SnZrNiO6 (P6322) was studied in r²SCAN+U+rVV10, where its density equals 6.05 g/cm³ and its energy above competing phases equals 215 meV/atom.